{"compound": "BiSc₃Se₂Te₂S₂", "system": "two-dimensional structure", "method": "LDA", "remark": "doubtful: it includes the strain energy of another functional's geometry", "enthalpy of mixing from the two-dimensional end members BiSc₃Se₂Te₄ and BiSc₃Se₂S₄ of the same structure type [meV atom⁻¹]": 14.09}